compound  space group  case  functional  remark  min. optical phonon freq. at Γ (imag. as negative) [cm⁻¹]
GaAlBaPo<sub>4</sub>  I222, No. 23  -  r2SCAN meta-GGA  -  22.06
Sr<sub>6</sub>Si<sub>2</sub>N  Fm-3m, No. 225  -  GGA-PBEsol  -  -51.09
ordered Ba<sub>0.8</sub>Ca<sub>0.2</sub>Se  R-3m, No. 166  -  r2SCAN meta-GGA  -  41.06
silver fluoride (AgF<sub>3</sub>)  P6<sub>3</sub>22, No. 182  -  WC  -  105.8
MoTiCN  P2/m  -  GGA-PBEsol  -  -191.0
cadmium mercury zinc sulfide (Cd<sub>2</sub>Hg<sub>2</sub>ZnS<sub>5</sub>)  R3m, No. 160  -  Stillinger-Weber (force field)  -  39.32
Ti<sub>3</sub>NbIn<sub>2</sub> intermetallic  P4/mmm, No. 123  at p = 10 GPa  r2SCAN meta-GGA  -  102.9
cesium fluoride (CsF<sub>2</sub>)  I4/mmm, No. 139  -  PET-OMat-S (machine-learned potential)  doubtful: it relaxed to a cell whose proportions differ from the given one's by over 8%  91.51
MoPt<sub>2</sub>Ni intermetallic  P4/mmm, No. 123  -  HSE12s  doubtful  104.1
Y<sub>2</sub>VCu<sub>3</sub> intermetallic  R-3m, No. 166  -  GGA-PBEsol  -  89.40
LaSrPS  R3m, No. 160  -  GGA-PBEsol  -  99.93
SrMg2P2O8  R-3  -  SevenNet-0 (machine-learned potential)  -  54.82